DFT results

Compound & Space group & Theory & Theoretical excess of the least direct gap over the band gap in mBJ [eV] \\
\hline
calcium metaborate & C2/c & mBJ & 0.14 \\
silver orthophosphate & Cm & mBJ & 0.31 \\
perovskite GaO$_{3}$Y & Pnma & mBJ & 0.00 \\
CuN$_{2}$P & I$\bar{4}$2d & mBJ & 0.21 \\